crystal; symmetry; case; functional; result
C3 Sc1 W2; No. 194; -; linear response in r2SCAN; electron-phonon coupling λ in r2SCAN 0.81
Cs2SnSi3As6; C2/c; temperature: 300; Boltzmann equation in r2SCAN; "mean lattice thermal conductivity at 300 K by the Boltzmann equation in r2SCAN 1.37 W/(m K); lattice thermal conductivity in its worst direction at 300 K by the Boltzmann equation in r2SCAN 0.36 W/(m K); ratio of the best direction's lattice thermal conductivity to the worst's at 300 K by the Boltzmann equation in r2SCAN 5.18; mean width of the phonons, as a share of their frequency, in r2SCAN at 300 K 1.4 %; share of the lattice thermal conductivity that is tunnelling between modes in r2SCAN at 300 K 14 %"
ordered InAs₀.₅P₀.₅; No. 115; temperature: 300; hybrid DFT (HSE06); "lattice thermal conductivity in its best direction at 300 K by the Boltzmann equation in HSE06 48.51 W/(m K); mean lattice thermal conductivity with one isotope of each element at 300 K by the Boltzmann equation in HSE06 47.64 W/(m K); share of the heat-carrying phonons' scattering that is by four-phonon collisions at 300 K by the Boltzmann equation in HSE06 28.0 %; free path beyond which half of the heat is carried at 300 K by the Boltzmann equation in HSE06 1430.4 nm; lattice thermal conductivity along a at 300 K by the Boltzmann equation in HSE06 48.51 W/(m K); lattice thermal conductivity along b at 300 K by the Boltzmann equation in HSE06 48.51 W/(m K)"
CuAu-I ordered In₀.₅Ga₀.₅As; -; temperature: 300, mass of: Ga, mass: 114.8; Boltzmann equation in r2SCAN+rVV10, with Ga's mass set to 114.8; "mean lattice thermal conductivity at 300 K by the Boltzmann equation in r2SCAN, with one element's mass changed 25.27 W/(m K); lattice thermal conductivity in its best direction at 300 K by the Boltzmann equation in r2SCAN, with one element's mass changed 25.77 W/(m K); lattice thermal conductivity in its worst direction at 300 K by the Boltzmann equation in r2SCAN, with one element's mass changed 24.27 W/(m K); ratio of the best direction's lattice thermal conductivity to the worst's at 300 K by the Boltzmann equation in r2SCAN, with one element's mass changed 1.06; mean lattice thermal conductivity with one isotope of each element at 300 K by the Boltzmann equation in r2SCAN, with one element's mass changed 25.54 W/(m K); mean width of the phonons, as a share of their frequency, at 300 K by the Boltzmann equation in r2SCAN, with one element's mass changed 0.90 %"